Simulation summary

According to HISS, a Mo atom occupying an In lattice site paired with H at an interstitial site (Mo_In–H_i) in bixbyite In2O3 (In site with O coordination number 6 and average bond distance 2.19 Å, supercell moment 1 μB for charge +3, 2 μB for charge +2) (remark: the pair isn't bound at some charges; such values missed their lab check) has a vertical optical transition energy for electron ionization at q = +2 of 2.46 eV.
According to HISS, a Br atom occupying an O lattice site (Br_O) in beta-Ga2O3 (O site with Ga coordination number 3 and average bond distance 1.91 Å, supercell moment 0 μB for charge +3, 1 μB for charge +2) (remark: one charge is never the lowest (negative U); the host also self-traps holes; such values missed their lab check) has an optical ionization energy (vertical) for hole detrapping from charge +3 of 4.13 eV.
At the HSE06 hybrid DFT level, an Os atom occupying a Ga lattice site (Os_Ga) in ZB GaAs (spin-polarized, total moment 1 μB at charge state 0 and 2 μB at charge state -1) (remark: the spin is unsure; such energies were too low in their lab check) shows a vertical optical transition energy for electron ionization at q = -1 of 0.28 eV and a vertical emission energy for radiative capture of a hole by the defect in charge state -1 of 1.07 eV.
At the HSE06 hybrid DFT level, Mg on Ti's site in rutile TiO2 in P42/mnm (net spin 1 μB at charge -1 and 0 μB at charge -2) (remark: one charge is never the lowest (negative U); depends on the cell's size; the host also self-traps holes; such energies were too low in their lab check) shows an optical ionization energy (vertical) for hole detrapping from charge -1 of 1.84 eV.